Simulation summary

r²SCAN + harmonic transition-state theory run on Ge dangling-bond centre with two Ge and one Si neighbours near the interface of SiO2 and relaxed Si0.25Ge0.75(001), 0.5 Å into the Si0.25Ge0.75 from interface 2, total charge 0, reaction: Ge• + H2O → Ge-OH + H (remark: one path at one site in one model; the released atom ends up bonded, not free; only H's modes are counted; no tunnelling; not checked against measurements) finished: kinetic isotope effect on the forward rate, hydrogen over deuterium (at 125 °C) = 6.1, kinetic isotope effect on the forward rate, hydrogen over deuterium (at 400 °C) = 3.0, kinetic isotope effect on the reverse rate, hydrogen over deuterium (at 125 °C) = 2.6, kinetic isotope effect on the reverse rate, hydrogen over deuterium (at 400 °C) = 1.9
r²SCAN + harmonic transition-state theory run on a regular Si-Si bond near the interface of SiO2 on Si(001), 0.2 Å into the amorphous SiO2 from interface 2, total charge 0, reaction: Si-Si + HF → Si-F + H-Si (remark: one path at one site in one model; only H's modes are counted; no tunnelling; not checked against measurements) finished: kinetic isotope effect on the forward rate, hydrogen over deuterium (at 125 °C) = 3.6, kinetic isotope effect on the forward rate, hydrogen over deuterium (at 400 °C) = 2.3, kinetic isotope effect on the reverse rate, hydrogen over deuterium (at 125 °C) = 2.3, kinetic isotope effect on the reverse rate, hydrogen over deuterium (at 400 °C) = 1.8
r²SCAN + harmonic transition-state theory run on Si dangling bond with two C back-bonds and one N back-bond near the nitridated SiO2/4H-SiC(11-20) interface, 0.6 Å into the 4H-SiC from interface 1, total charge +1, reaction: Si-H + H on an anion → bare Si + H2 (remark: one path at one site in one model; only H's modes are counted; no tunnelling; the same calculation in HSE06 missed its lab check) finished: kinetic isotope effect on the forward rate, hydrogen over deuterium (at 125 °C) = 4.5, kinetic isotope effect on the forward rate, hydrogen over deuterium (at 400 °C) = 2.5, kinetic isotope effect on the reverse rate, hydrogen over deuterium (at 125 °C) = 1.8, kinetic isotope effect on the reverse rate, hydrogen over deuterium (at 400 °C) = 1.9
r²SCAN + harmonic transition-state theory run on oxygen vacancy near the a-HfO2/a-In3GaZn2O8 interface, 2.9 Å into the amorphous In3GaZn2O8 from interface 1, total charge +2, reaction: H in the O vacancy + H on a nearby anion → the vacancy + H2 (remark: one path at one site in one model; an end point may not be fully relaxed; more than one step, with one saddle converged; only H's modes are counted; no tunnelling; not checked against measurements) finished: kinetic isotope effect on the forward rate, hydrogen over deuterium (at 125 °C) = 2.9, kinetic isotope effect on the forward rate, hydrogen over deuterium (at 400 °C) = 1.9, kinetic isotope effect on the reverse rate, hydrogen over deuterium (at 125 °C) = 3.1, kinetic isotope effect on the reverse rate, hydrogen over deuterium (at 400 °C) = 2.4
r²SCAN + harmonic transition-state theory run on Ge DB backed by three Ge atoms near the Ge(001)/GeO2 interface, 0.9 Å into the Ge from interface 1, total charge +1, reaction: Ge-H + H on an anion → bare Ge + H2 (remark: one path at one site in one model; a lower spin state wasn't relaxed; only H's modes are counted; no tunnelling; not checked against measurements) finished: kinetic isotope effect on the forward rate, hydrogen over deuterium (at 125 °C) = 2.3, kinetic isotope effect on the forward rate, hydrogen over deuterium (at 400 °C) = 1.5
r²SCAN + harmonic transition-state theory run on N dangling bond (backed by two Si and one Ga) near the interface of Si3N4 on the polar faces of GaN, 1.1 Å into the amorphous Si3N4 from interface 1, the Ga face, (0001), of GaN against Si3N4, total charge 0, reaction: N• + H2 → N-H + H (remark: one path at one site in one model; the released atom ends up bonded, not free; only H's modes are counted; no tunnelling; not checked against measurements) finished: kinetic isotope effect on the forward rate, hydrogen over deuterium (at 125 °C) = 1.3, kinetic isotope effect on the forward rate, hydrogen over deuterium (at 400 °C) = 1.3
r²SCAN + harmonic transition-state theory run on vacant O site near the junction of Al2O3 with the (001) surface of Si, 0.2 Å into the amorphous Al2O3 from interface 1, the upper (001) face of Si against Al2O3, total charge 0, reaction: among the atoms of the O vacancy + H2, a step that breaks Si-Si, Al-O, O-Al, O-Al and H-H and forms Si-H, Si-H, Si-H and Al-H (remark: one path at one site in one model; a more direct path may be much lower; only H's modes are counted; no tunnelling; not checked against measurements) finished: kinetic isotope effect on the forward rate, hydrogen over deuterium (at 125 °C) = 2.7, kinetic isotope effect on the forward rate, hydrogen over deuterium (at 400 °C) = 2.3, kinetic isotope effect on the reverse rate, hydrogen over deuterium (at 125 °C) = 2.3, kinetic isotope effect on the reverse rate, hydrogen over deuterium (at 400 °C) = 1.8
r²SCAN + harmonic transition-state theory run on oxygen vacancy near the a-SiO2/a-InGaZnO4 interface (model 2), 0.5 Å into the amorphous InGaZnO4 from interface 1, total charge +2, reaction: H in the O vacancy + H on a nearby anion → the vacancy + H2 (remark: one path at one site in one model; the reactants have a lower arrangement; only H's modes are counted, with one too many at the saddle; no tunnelling; not checked against measurements) finished: kinetic isotope effect on the forward rate, hydrogen over deuterium (at 125 °C) = 2.0, kinetic isotope effect on the forward rate, hydrogen over deuterium (at 400 °C) = 1.3
r²SCAN + harmonic transition-state theory run on Si dangling bond back-bonded to three O atoms near the interface of SiO2 on Si0.75Ge0.25(001) strained to Si, 3.6 Å into the amorphous SiO2 from interface 2, total charge 0, reaction: Si-F + H2O → Si-OH + HF (remark: one path at one site in one model; only H's modes are counted; no tunnelling; not checked against measurements) finished: kinetic isotope effect on the forward rate, hydrogen over deuterium (at 125 °C) = 3.8, kinetic isotope effect on the forward rate, hydrogen over deuterium (at 400 °C) = 2.4
r²SCAN + harmonic transition-state theory run on regular Ga-O bond near the interface of amorphous Al2O3 on β-Ga2O3(-201), 1.8 Å into the β-Ga2O3 from interface 1, total charge 0, reaction: Ga-O + H2 → Ga-H + H-O (remark: one path at one site in one model; an end point may not be fully relaxed; the reactants have a lower arrangement; only H's modes are counted; no tunnelling; not checked against measurements) finished: kinetic isotope effect on the forward rate, hydrogen over deuterium (at 125 °C) = 2.2, kinetic isotope effect on the forward rate, hydrogen over deuterium (at 400 °C) = 1.9
r²SCAN + harmonic transition-state theory run on N_2O≡Si dangling bond near the Si(001)/Si4O5N2 interface, 1.9 Å into the amorphous Si4O5N2 from interface 1, total charge 0, reaction: Si-H + HF → Si-F + H2 (remark: one path at one site in one model; only H's modes are counted; no tunnelling; not checked against measurements) finished: kinetic isotope effect on the forward rate, hydrogen over deuterium (at 125 °C) = 3.3, kinetic isotope effect on the forward rate, hydrogen over deuterium (at 400 °C) = 2.3, kinetic isotope effect on the reverse rate, hydrogen over deuterium (at 125 °C) = 1.3, kinetic isotope effect on the reverse rate, hydrogen over deuterium (at 400 °C) = 1.6
r²SCAN + harmonic transition-state theory run on oxygen vacancy near the a-HfO2/a-InGaZn4O7 interface, 6.6 Å into the amorphous InGaZn4O7 from interface 2, total charge 0, reaction: the O vacancy + H2 → 2 H on its cations (remark: one path at one site in one model; only H's modes are counted; no tunnelling; not checked against measurements) finished: kinetic isotope effect on the forward rate, hydrogen over deuterium (at 125 °C) = 4.6, kinetic isotope effect on the forward rate, hydrogen over deuterium (at 400 °C) = 2.9, kinetic isotope effect on the reverse rate, hydrogen over deuterium (at 125 °C) = 2.5, kinetic isotope effect on the reverse rate, hydrogen over deuterium (at 400 °C) = 1.8
r²SCAN + harmonic transition-state theory run on undercoordinated In with one dangling bond, two bonds to As and one to O near the interface of HfO2-capped, In-terminated InAs(001), 0.3 Å into the InAs from interface 1, the upper cation-terminated (001) face of InAs against HfO2, total charge +1, reaction: In-H + H on an anion → bare In + H2 (remark: one path at one site in one model; only H's modes are counted; no tunnelling; not checked against measurements) finished: kinetic isotope effect on the forward rate, hydrogen over deuterium (at 125 °C) = 2.7, kinetic isotope effect on the forward rate, hydrogen over deuterium (at 400 °C) = 2.0, kinetic isotope effect on the reverse rate, hydrogen over deuterium (at 125 °C) = 1.9, kinetic isotope effect on the reverse rate, hydrogen over deuterium (at 400 °C) = 1.9
r²SCAN + harmonic transition-state theory run on vacant N site near the junction of Si3N4 with the (001) surface of Si, 2.1 Å into the amorphous Si3N4 from interface 1, total charge +1, reaction: among the atoms of the N vacancy + H2, a step that breaks Si-Si and H-H and forms Si-H and Si-H (remark: one path at one site in one model; a more direct path may be much lower; only H's modes are counted; no tunnelling; not checked against measurements) finished: kinetic isotope effect on the forward rate, hydrogen over deuterium (at 125 °C) = 1.7, kinetic isotope effect on the forward rate, hydrogen over deuterium (at 400 °C) = 1.8, kinetic isotope effect on the reverse rate, hydrogen over deuterium (at 125 °C) = 2.3, kinetic isotope effect on the reverse rate, hydrogen over deuterium (at 400 °C) = 1.7
r²SCAN + harmonic transition-state theory run on As dangling-bond centre with one As, one Ga and one In neighbour near the interface of Al2O3 and As-terminated In0.5Ga0.5As(001), 1.4 Å into the In0.5Ga0.5As from interface 2, the lower As-terminated (001) face of In0.5Ga0.5As against Al2O3, total charge 0, reaction: among the atoms of As• + HF, a step that breaks As-H and forms As-H (remark: one path at one site in one model; a more direct path may be much lower; more than one step, with one saddle converged; only H's modes are counted; no tunnelling; not checked against measurements) finished: kinetic isotope effect on the forward rate, hydrogen over deuterium (at 125 °C) = 2.8, kinetic isotope effect on the forward rate, hydrogen over deuterium (at 400 °C) = 2.0
r²SCAN + harmonic transition-state theory run on a regular Al-O bond near the interface of amorphous Al2O3 on amorphous InGa3Zn2O8, 1.9 Å into the amorphous Al2O3 from interface 1, total charge 0, reaction: Al-O + H2 → Al-H + H-O (remark: one path at one site in one model; the bonds that change differ from those named; only H's modes are counted, with one too many at the saddle; no tunnelling; not checked against measurements) finished: kinetic isotope effect on the forward rate, hydrogen over deuterium (at 125 °C) = 2.0, kinetic isotope effect on the forward rate, hydrogen over deuterium (at 400 °C) = 1.6